{"formula": "AlB2-type YB2", "sg": "P6/mmm", "case": "Bi substituting for Y, 1 in 8", "xc": "DFT (PBEsol)", "electronic DOS in a window of about ±0.4 eV centered on the Fermi energy [states/eV per atom]": 0.307}